1. LaCoH5 (Immm): r2SCAN heat of formation -0.5 eV/atom
2. MnVO3 (R3c): PBE heat of formation -1.9 eV/atom
3. V5O11 (P-1): r2SCAN+U heat of formation -2.4 eV/atom
4. Ba2ThO4 (Pbam): r2SCAN heat of formation -3.4 eV/atom
5. LaAu2Ge2 (I4/mmm): PBE heat of formation -0.6 eV/atom
6. Hg4O2BrF (Cc): r2SCAN+rVV10 heat of formation -0.7 eV/atom
7. MgGa2Te2Cl2 (P3m1): r2SCAN+rVV10 heat of formation -1.1 eV/atom
8. Na2ZnSiS4 (I-4): r2SCAN+rVV10 heat of formation -1.1 eV/atom
9. K4Ag(CO3)2F2 (Cmce): r2SCAN heat of formation -1.8 eV/atom
10. Nb3VO6 (R-3): PBE heat of formation -2.3 eV/atom
11. NH4I7 (R3m), without spin polarization: r2SCAN heat of formation -0.2 eV/atom
12. HgZnTe2 (I-42d): r2SCAN+rVV10 heat of formation -0.3 eV/atom
13. BaPdF4 (P42/mmc): r2SCAN heat of formation -2.8 eV/atom
14. LuRhI (P-3m1): r2SCAN+rVV10 heat of formation -1.1 eV/atom
15. FePt2Zn (P4/mmm): r2SCAN heat of formation -0.4 eV/atom
16. Ca3Ru2Ga2Si4 (Immm): r2SCAN heat of formation -0.6 eV/atom